formula, system, method, remark, result
low-density amorphous InGaZnO₄ (mass density 5.53 g/cm³) containing an H_i defect, "simulation cell of 168 atoms, sample ID 5", r²SCAN + transition-state theory, "a learned potential made the glass; the activation energy is too high, to judge by measurements", lg(D / cm² s⁻¹) at 100 °C for q = +1 -20.8; lg(D / cm² s⁻¹) at 200 °C for q = +1 -16.8; lg(D / cm² s⁻¹) at 300 °C for q = +1 -14.2; lg(D / cm² s⁻¹) at 400 °C for q = +1 -12.3
interstitial H in amorphous Ga-Zn oxide (Ga:Zn = 5:1), 174-atom sample no. 1, HSE06 + transition-state theory with r²SCAN prefactors, "a learned potential made the glass; the activation energy is too high, to judge by measurements", "common logarithm of the defect's effective diffusion coefficient in cm² s⁻¹, 100 °C, EF = EC, trapping at charge -1 included -19.9; common logarithm of the defect's effective diffusion coefficient in cm² s⁻¹, 200 °C, EF = EC, trapping at charge -1 included -16.1; common logarithm of the defect's effective diffusion coefficient in cm² s⁻¹, 300 °C, EF = EC, trapping at charge -1 included -13.5; common logarithm of the defect's effective diffusion coefficient in cm² s⁻¹, 400 °C, EF = EC, trapping at charge -1 included -11.7"
vacant O site in amorphous In–Ga–Zn oxide (In:Ga:Zn = 1:1:2), averaged over samples, DD-PBE0 + transition-state theory with r²SCAN prefactors, a learned potential made the glass; not checked against measurements, lg(D / cm² s⁻¹) at 100 °C for q = +2 -18.5; lg(D / cm² s⁻¹) at 200 °C for q = +2 -14.8; lg(D / cm² s⁻¹) at 300 °C for q = +2 -12.5; lg(D / cm² s⁻¹) at 400 °C for q = +2 -10.9
hydrogen interstitial (H_i) in amorphous In-Ga oxide with In:Ga = 1:2, "simulation cell of 180 atoms, sample ID 5", HSE06 (relaxed in HSE06) + transition-state theory with r²SCAN prefactors, "a learned potential made the glass; the activation energy is too high, to judge by measurements", "common logarithm of the defect's effective diffusion coefficient in cm² s⁻¹, 100 °C, EF = EC, trapping at charge -1 included -18.3; common logarithm of the defect's effective diffusion coefficient in cm² s⁻¹, 200 °C, EF = EC, trapping at charge -1 included -14.6; common logarithm of the defect's effective diffusion coefficient in cm² s⁻¹, 300 °C, EF = EC, trapping at charge -1 included -12.1; common logarithm of the defect's effective diffusion coefficient in cm² s⁻¹, 400 °C, EF = EC, trapping at charge -1 included -10.4"